crystal	symmetry	system	functional	remark	result
VPt	P4/nmm	-	MS2	doubtful: it includes the strain energy of another functional's geometry	E_f -0.44 eV per atom
Ca2BiNbO6	C2/m	ε = -3% along [010], all other strain components zero	GLLB-SC	-	theoretical bandgap energy 3.57 eV
LaFe2Ga	P6_3/mmc	same cell size and shape as LaFe2Si	LDA	-	theoretical bandgap energy 0.00 eV
MnSn2TaO8	Cmm2	-	PBEsol	-	cell volume per atom 11.7 Å^3/atom
IrNiFe2Ag3	Cm	-	r2SCAN	-	electronic density of states near the Fermi level (within about 0.2 eV) 0.594 states/eV per atom; spin polarization near the Fermi level -42.98 %; largest single-site spin moment (m_max) 3.207 μB
In3AlNAs3	P3m1	(0001) plane strained biaxially by -1.2%	PBEsol	-	theoretical bandgap energy 0.00 eV
NbGaO2	R-3m	-	r2SCAN	-	cell volume per atom 12.6 Å^3/atom
Pb3SnS4	Pmn2_1	-	HSE06	-	theoretical bandgap energy 1.42 eV